WGeSiO6 (space group P2), -0.8% biaxial strain in the (010) plane
functional: rev-vdW-DF2
strain energy: 0.723 meV atom⁻¹
average in-plane stress (tensile positive): -0.724 GPa